Computed values

At the RPBE on r2SCAN+rVV10 geometries level, (001)-oriented polar orthorhombic HfO$_{2}$ (space group Pca2_1) between short-circuited titanium-terminated TiN(111) electrodes (8 cation planes thick, rock-salt TiN strained to fit the film, abrupt single-domain model, polarization counted from cubic fluorite, with 1/2 O removed for each outermost cation at its top interface, polarized away from the top interface) (remark: not checked against measurements; includes any change in the interface's reconstruction) shows an energy change from the stoichiometric interface (relative to O2 at 0 K, uncorrected) of 4.83 eV per O removed.

At the LDA on r2SCAN+rVV10 geometries level, a short-circuited W(110)/ZrO$_{2}$(001)/W(110) capacitor with a polar Pca2_1 film (8 cation planes thick, bcc W strained to fit the film, abrupt single-domain model, polarization counted from cubic fluorite, with 1 O removed for each outermost cation at its top interface, polarized away from the top interface) (remark: not checked against measurements; includes any change in the interface's reconstruction) shows an energy change from the stoichiometric interface (relative to O2 at 0 K, uncorrected) of 4.68 eV per O removed.

According to PBEsol on r2SCAN+rVV10 geometries, a short-circuited Mo(110)/ZrO$_{2}$(001)/Mo(110) capacitor with a polar Pca2_1 film (8 cation planes thick, bcc Mo strained to fit the film, abrupt single-domain model, polarization counted from cubic fluorite, with 1 O removed for each outermost cation at its top interface, polarized toward the top interface) (remark: not checked against measurements; an energy is sensitive to the k-mesh; includes any change in the interface's reconstruction) has an energy change from the stoichiometric interface (relative to O2 at 0 K, uncorrected) of 4.46 eV per O removed.